With PET-OMat-S (machine-learned potential), we obtain for Al4 Ir3 Rh1 (space group Im-3m) an incompressibility of 218 GPa.

With GGA-PBEsol, we obtain for Ga1 Sb1 Se1 Te2 (space group Imm2) a density of states within about 0.2 eV of the Fermi energy of 0.348 states/eV per atom.

Calculations on Ag3 Cu3 Sb1 Sn1 (space group Pmm2) with GGA-PBE yield a density of states within about 0.2 eV of the Fermi energy of 0.228 states/eV per atom.

Calculations on MoSi2 (space group P6/mmm) with PET-MAD-S 1.6 (machine-learned potential) yield an energy relative to the P6222 phase of 703.6 meV/atom.